Computed values

compound, space group, case, functional, remark, result
reactant complex of the gas-phase ligand exchange Rh(EtCp)(chd) + Al(CH3)3 → Rh(CH3)(chd) + Al(EtCp)(CH3)2, -, "singlet; chd: 1,3-cyclohexadiene", ωB97M-V//ωB97X-D3(BJ), not checked against measurements, H − H(separated reactants) at 298 K -30.3 kJ mol⁻¹
W, "Im-3m, cubic", "ordered substitutional alloy with Ni occupying 1/16 of the W sites, charge-neutral W15Ni cell with Pm-3m symmetry, uniaxial tensile loading along [100], all other stress components relaxed to zero", r²SCAN, -, "d(W–W) (most elongated W–W bond, tensile strain ε = 0%) 3.139 Å; d(W–W) (most elongated W–W bond, tensile strain ε = 1%) 3.172 Å; d(W–W) (most elongated W–W bond, tensile strain ε = 2.5%) 3.222 Å; d(W–W) (most elongated W–W bond, tensile strain ε = 5%) 3.306 Å; d(W–W) (most elongated W–W bond, tensile strain ε = 7.5%) 3.393 Å; d(W–W) (most elongated W–W bond, tensile strain ε = 10%) 3.481 Å"